Computed values

WC predicts that Al2 Ba1 O6 Sn1 (R32) (at 7.5 GPa) (remark: doubtful: the gap is so narrow that the bands may be inverted) has a reciprocal of the direction-averaged inverse hole effective mass of 0.936 m_0.